First-principles data

PET-MAD-S 1.6 (machine-learned potential) run on SnSiO4 in Cmmm, -0.5% biaxial strain in the (001) plane (remark: without LO-TO splitting) finished: top optical phonon = 862 cm-1